Cs2PtS2 (Immm, orthorhombic) by OFR2 → theoretical energy band gap 1.28 eV
SrAcGaO4 (I4mm) by SevenNet-0+D3(BJ) (machine-learned potential) → G_VRH 63.87 GPa, isotropic Young's modulus in the Voigt–Reuss–Hill (VRH) scheme 167.0 GPa, C11 217.9 GPa, C12 85.20 GPa, C13 113.9 GPa, C33 248.4 GPa
CGeSi6 (Pm, monoclinic) by PBEsol → theoretical energy band gap 0.00 eV
AlH6La (Fm-3m, cubic) by PBEsol → formation energy per atom -0.07 eV per atom
K2Ca2BiAs (P4mm), +1.5% biaxial strain in the (001) plane, other dimensions held by r2SCAN → strain energy Es 2.383 meV/atom, average in-plane stress (tensile positive) 0.663 GPa
Br2ClInSr (P21/m, monoclinic) by r2SCAN → static dielectric constant κ 10.5
AgInTe5Zn3 (P1, triclinic) by PBEsol → mean atomic volume 29.8 Å3/atom
GePdPt (P4/nmm, tetragonal) by r2SCAN → theoretical density 13.04 g cm⁻³, average nearest-neighbour interatomic distance 2.442 Å, cell length a 3.862 Å, lattice parameter c 6.392 Å, avg. NN distance at the Pt site (8 neighbors) 2.637 Å
Ag3Al2Cu (Pm, monoclinic) by optB88-vdW → density of electronic states g(E) within roughly 0.2 eV on either side of the Fermi level 0.248 states/eV per atom
V5Zn (Cmmm, orthorhombic) by PET-OMAD-S (machine-learned potential) → formation energy per atom 0.02 eV per atom
Ge3Si (R3m, rhombohedral) by r2SCAN50 → mean atomic volume 21.4 Å3/atom
S7Se3Sn3Ti2 (P3m1, trigonal), [11-20] axis strained uniaxially by +0.75% by PET-OMAD-S+D3(BJ) (machine-learned potential) (remark: doubtful) → frequency of the lowest Γ-point optical mode (negative values denote imaginary frequencies) 20.53 cm^-1